Calculated properties

Task: estimate the r2SCAN+D4 result for As₈Se₃ in R3̄m.
Answer: shear modulus μ 23 GPa and elastic modulus 57 GPa

Task: estimate the DFT-r2SCAN result for As₃Ba₂U in C2/m.
Answer: shear modulus μ 28 GPa and elastic modulus 71 GPa

Q: What does DFT-r2SCAN give for AgIn₃P₂Te₂ in P4̄m2?
A: The shear modulus μ is 21 GPa and the elastic modulus is 55 GPa.

Task: estimate the DFT-r2SCAN result for CaDyScSe₄ in Pnma.
Answer: shear modulus μ 31 GPa and elastic modulus 79 GPa

Q: What does r2SCAN+rVV10 give for BiNaTe₂ in Fd3̄m?
A: The shear modulus μ is 20 GPa and the elastic modulus is 50 GPa.

Q: What does DFT-r2SCAN give for AlO₄V in Cmcm?
A: The shear modulus μ is 76 GPa and the elastic modulus is 188 GPa.

Q: What does DFT-r2SCAN give for Y2Cu2Ge3 in Cmcm?
A: The shear modulus μ is 68 GPa and the elastic modulus is 167 GPa.

Q: What does DFT-r2SCAN give for Ge₂O₇Sc₂ in P2₁/m?
A: The shear modulus μ is 62 GPa and the elastic modulus is 157 GPa.

Task: estimate the DFT-r2SCAN result for Ga₂P₄SnZn in I4̄2m.
Answer: shear modulus μ 50 GPa and elastic modulus 124 GPa

Q: What does DFT-r2SCAN give for C₃Sc₄ in I4̄3d?
A: The shear modulus μ is 71 GPa and the elastic modulus is 177 GPa.

Q: What does DFT-r2SCAN give for Hg₃STl₃ in P2₁/m?
A: The shear modulus μ is 6 GPa and the elastic modulus is 17 GPa.

Task: estimate the DFT-r2SCAN result for ordered In₀.₅Al₀.₅N in Pna2₁.
Answer: shear modulus μ 90 GPa and elastic modulus 230 GPa

Q: What does r2SCAN+rVV10 give for BiPd₂Te₃ in P3m1?
A: The shear modulus μ is 24 GPa and the elastic modulus is 64 GPa.

Q: What does DFT-r2SCAN give for CdFeO₄ in P2/c?
A: The shear modulus μ is 34 GPa and the elastic modulus is 94 GPa.

Task: estimate the r2SCAN+rVV10 result for tetragonal SeTl in I4/mcm.
Answer: shear modulus μ 15 GPa and elastic modulus 39 GPa

Task: estimate the r2SCAN+rVV10 result for GaLaMg in P6̄2m.
Answer: shear modulus μ 38 GPa and elastic modulus 92 GPa

Task: estimate the DFT-PBEsol result for Bi₂MnSc₆ in P6̄2m.
Answer: shear modulus μ 47 GPa and elastic modulus 115 GPa

Task: estimate the DFT-r2SCAN result for α-V2O5 in Pmmn.
Answer: shear modulus μ 35 GPa and elastic modulus 88 GPa

Q: What does DFT-r2SCAN give for Ag₂In₂SeTe₃ in C2?
A: The shear modulus μ is 14 GPa and the elastic modulus is 38 GPa.

Task: estimate the DFT-r2SCAN result for Co₇Mo₆ in R3̄m.
Answer: shear modulus μ 84 GPa and elastic modulus 226 GPa

Task: estimate the DFT-r2SCAN result for calcium-ferrite-type CaGa2O4 in Pnma.
Answer: shear modulus μ 103 GPa and elastic modulus 261 GPa

Task: estimate the DFT-r2SCAN result for F₅Mg₂Na in Cmcm.
Answer: shear modulus μ 35 GPa and elastic modulus 90 GPa

Q: What does r2SCAN+rVV10 give for 1T-VCl2 in P-3m1?
A: The shear modulus μ is 14 GPa and the elastic modulus is 36 GPa.

Q: What does DFT-r2SCAN give for InAl2P3 in Cmc21?
A: The shear modulus μ is 44 GPa and the elastic modulus is 113 GPa.